Computed values

compound, case, functional, remark, charge state stable throughout the bandgap of 4H-SiC [e]
C dangling bond (backed by three Si) with added OH near the interface of SiO2 on the polar faces of 4H-SiC, "0.9 Å deep in 4H-SiC, interface 2, C-face (000-1) 4H-SiC/SiO2", TASK, one site in one model; shallow levels aren't counted; a lower structure may be missing, 0.00